Simulation summary

Q: What does r2SCAN+rVV10 give for the (10-10) facet of hexagonal ZnTe (P6_3mc)?
A: The surface energy σ is 0.40 J m-2.
In experiments on ZnTe (F-43m), the surface energy is 0.56 J/m² ((110) face, fracture energy, fracture experiments).

Q: What does r2SCAN meta-GGA give for the (112) surface of K2(N3)Br (P4/mbm)?
A: The surface energy σ is 0.21 J m-2.

Q: What does r2SCAN meta-GGA give for the (111) facet of Sc3PN (Pnma)?
A: The surface energy σ is 1.52 J m-2.

Task: estimate the r2SCAN meta-GGA result for the (01-12) surface of Cu6ZnAl3 (P3m1).
Answer: surface energy σ 0.49 J m-2

Q: What does r2SCAN meta-GGA give for the (10-11) facet of Sc5Sb3S (P6_3/mcm)?
A: The surface energy σ is 0.97 J m-2.

Q: What does r2SCAN meta-GGA give for the (321) surface of Sc3Pd4In (Im-3m)?
A: The surface energy σ is 1.26 J m-2.

Q: What does DFT (PBEsol) give for the (102) facet of La4Ir (Pbcm)?
A: The surface energy σ is 0.85 J m-2.

Q: What does r2SCAN+U give for the (112) facet of Cu3Nb2O8 (P-1)?
A: The surface energy σ is 0.81 J m-2.